Calculated properties

According to collision-limit rate theory on ωB97M-V//ωB97X-D3(BJ), the gas-phase ligand-exchange reaction Rh(CH₂CHCH₂)(CO)₂ + Ga(CH₃)₃ → Rh(CH₃)(CO)₂ + Ga(CH₂CHCH₂)(CH₃)₂ (remark: not checked against measurements; no saddle was found, and the real rate may be far lower) has an upper bound on log10(k∞/cm³ molecule⁻¹ s⁻¹) at 100 °C of -30.2, an upper bound on log10(k∞/cm³ molecule⁻¹ s⁻¹) at 200 °C of -25.4, an upper bound on log10(k∞/cm³ molecule⁻¹ s⁻¹) at 300 °C of -22.3 and an upper bound on log10(k∞/cm³ molecule⁻¹ s⁻¹) at 400 °C of -20.1.

According to collision-limit rate theory on CCSD(T)//ωB97X-D3(BJ), the protolytic elimination of HF from TiHF₃ + H₂ to form TiH₂F₂ in the gas phase (remark: the same calculation in ωB97M-V missed its lab check on rates; no saddle was found, and the real rate may be far lower) has an upper bound on log10(k∞/cm³ molecule⁻¹ s⁻¹) at 100 °C of -36.6, an upper bound on log10(k∞/cm³ molecule⁻¹ s⁻¹) at 200 °C of -30.5, an upper bound on log10(k∞/cm³ molecule⁻¹ s⁻¹) at 300 °C of -26.5 and an upper bound on log10(k∞/cm³ molecule⁻¹ s⁻¹) at 400 °C of -23.7.

At the collision-limit rate theory on ωB97M-V//ωB97X-D3(BJ) level, gas-phase SnCl₂ + (CH₃)₃CNH₂ ⟶ Sn((CH₃)₃CNH)Cl + HCl (remark: this method missed its lab check on rates; no saddle was found, and the real rate may be far lower) shows an upper bound on log10(k∞/cm³ molecule⁻¹ s⁻¹) at 100 °C of -21.3, an upper bound on log10(k∞/cm³ molecule⁻¹ s⁻¹) at 200 °C of -19.1, an upper bound on log10(k∞/cm³ molecule⁻¹ s⁻¹) at 300 °C of -17.7 and an upper bound on log10(k∞/cm³ molecule⁻¹ s⁻¹) at 400 °C of -16.7.

According to collision-limit rate theory on PBE0-D3(BJ)//ωB97X-D3(BJ), gas-phase CoCl₂ + CH₃CH(CH₃)OH ⟶ Co(CH₃CH(CH₃)O)Cl + HCl (remark: the same calculation in ωB97M-V missed its lab check on rates; no saddle was found, and the real rate may be far lower) has an upper bound on log10(k∞/cm³ molecule⁻¹ s⁻¹) at 100 °C of -17.7, an upper bound on log10(k∞/cm³ molecule⁻¹ s⁻¹) at 200 °C of -16.0, an upper bound on log10(k∞/cm³ molecule⁻¹ s⁻¹) at 300 °C of -14.9 and an upper bound on log10(k∞/cm³ molecule⁻¹ s⁻¹) at 400 °C of -14.1.

At the collision-limit rate theory on PBE0-D3(BJ)//ωB97X-D3(BJ) level, the protolytic elimination of HF from Ti(NH₂)F₃ + NH₃ to form Ti(NH₂)₂F₂ in the gas phase (remark: the same calculation in ωB97M-V missed its lab check on rates; no saddle was found, and the real rate may be far lower) shows an upper bound on log10(k∞/cm³ molecule⁻¹ s⁻¹) at 100 °C of -23.1, an upper bound on log10(k∞/cm³ molecule⁻¹ s⁻¹) at 200 °C of -20.1, an upper bound on log10(k∞/cm³ molecule⁻¹ s⁻¹) at 300 °C of -18.2 and an upper bound on log10(k∞/cm³ molecule⁻¹ s⁻¹) at 400 °C of -16.8.

At the collision-limit rate theory on ωB97M-V//ωB97X-D3(BJ) level, the gas-phase ligand exchange MoH(O)2Br + BH3 → MoH2(O)2 + BH2Br (remark: not checked against measurements; no saddle was found, and the real rate may be far lower; the pair may be trapped as a complex) shows an upper bound on log10(k∞/cm³ molecule⁻¹ s⁻¹) at 100 °C of -17.7, an upper bound on log10(k∞/cm³ molecule⁻¹ s⁻¹) at 200 °C of -15.8, an upper bound on log10(k∞/cm³ molecule⁻¹ s⁻¹) at 300 °C of -14.6 and an upper bound on log10(k∞/cm³ molecule⁻¹ s⁻¹) at 400 °C of -13.8.

At the collision-limit rate theory on ωB97M-V//ωB97X-D3(BJ) level, the gas-phase ligand exchange Ti(CH3)Cl3 + AlI3 → Ti(CH3)Cl2I + AlClI2 (remark: not checked against measurements; no saddle was found, and the real rate may be far lower) shows an upper bound on log10(k∞/cm³ molecule⁻¹ s⁻¹) at 100 °C of -9.9, an upper bound on log10(k∞/cm³ molecule⁻¹ s⁻¹) at 200 °C of -9.8, an upper bound on log10(k∞/cm³ molecule⁻¹ s⁻¹) at 300 °C of -9.7 and an upper bound on log10(k∞/cm³ molecule⁻¹ s⁻¹) at 400 °C of -9.7.

At the collision-limit rate theory on PW6B95-D3(BJ)//ωB97X-D3(BJ) level, the protolytic elimination of HF from Ta(OH)₃F₂ + H₂O to form Ta(OH)₄F in the gas phase (remark: the same calculation in ωB97M-V missed its lab check on rates; no saddle was found, and the real rate may be far lower) shows an upper bound on log10(k∞/cm³ molecule⁻¹ s⁻¹) at 100 °C of -15.5, an upper bound on log10(k∞/cm³ molecule⁻¹ s⁻¹) at 200 °C of -14.3, an upper bound on log10(k∞/cm³ molecule⁻¹ s⁻¹) at 300 °C of -13.5 and an upper bound on log10(k∞/cm³ molecule⁻¹ s⁻¹) at 400 °C of -12.9.

At the collision-limit rate theory on ωB97M-V//ωB97X-D3(BJ) level, the gas-phase ligand-exchange reaction AlF₃ + Ga(CH₃)₃ → Al(CH₃)F₂ + Ga(CH₃)₂F (remark: not checked against measurements; no saddle was found, and the real rate may be far lower; the pair may be trapped as a complex) shows an upper bound on log10(k∞/cm³ molecule⁻¹ s⁻¹) at 100 °C of -12.7, an upper bound on log10(k∞/cm³ molecule⁻¹ s⁻¹) at 200 °C of -11.7, an upper bound on log10(k∞/cm³ molecule⁻¹ s⁻¹) at 300 °C of -11.1 and an upper bound on log10(k∞/cm³ molecule⁻¹ s⁻¹) at 400 °C of -10.7.

According to collision-limit rate theory on PW6B95-D3(BJ)//ωB97X-D3(BJ), the gas-phase ligand-exchange reaction AlHF₂ + BH₃ → AlH₂F + BH₂F (remark: not checked against measurements; no saddle was found, and the real rate may be far lower; the pair may be trapped as a complex) has an upper bound on log10(k∞/cm³ molecule⁻¹ s⁻¹) at 100 °C of -13.1, an upper bound on log10(k∞/cm³ molecule⁻¹ s⁻¹) at 200 °C of -12.1, an upper bound on log10(k∞/cm³ molecule⁻¹ s⁻¹) at 300 °C of -11.5 and an upper bound on log10(k∞/cm³ molecule⁻¹ s⁻¹) at 400 °C of -11.1.

According to collision-limit rate theory on ωB97M-V//ωB97X-D3(BJ), the gas-phase protolysis RhHCl2 + H2 → RhH2Cl + HCl (remark: this method missed its lab check on rates; no saddle was found, and the real rate may be far lower; one step's saddle wasn't found in DFT; the pair may lose H2 instead; needs a change of spin, so may be far slower) has a base-10 logarithm of an upper bound to the singlet-path bimolecular rate constant in cm³ molecule⁻¹ s⁻¹ at 100 °C in the high-pressure limit of -10.3, a base-10 logarithm of an upper bound to the singlet-path bimolecular rate constant in cm³ molecule⁻¹ s⁻¹ at 200 °C in the high-pressure limit of -9.9, a base-10 logarithm of an upper bound to the singlet-path bimolecular rate constant in cm³ molecule⁻¹ s⁻¹ at 300 °C in the high-pressure limit of -9.7 and a base-10 logarithm of an upper bound to the singlet-path bimolecular rate constant in cm³ molecule⁻¹ s⁻¹ at 400 °C in the high-pressure limit of -9.5.

At the collision-limit rate theory on r2SCAN-D4//ωB97X-D3(BJ) level, the gas-phase ligand-exchange reaction Sn(C₂H₅)Cl + Zn(C₂H₅)₂ → Sn(C₂H₅)₂ + Zn(C₂H₅)Cl (remark: not checked against measurements; no saddle was found, and the real rate may be far lower) shows an upper bound on log10(k∞/cm³ molecule⁻¹ s⁻¹) at 100 °C of -10.6, an upper bound on log10(k∞/cm³ molecule⁻¹ s⁻¹) at 200 °C of -10.5, an upper bound on log10(k∞/cm³ molecule⁻¹ s⁻¹) at 300 °C of -10.5 and an upper bound on log10(k∞/cm³ molecule⁻¹ s⁻¹) at 400 °C of -10.4.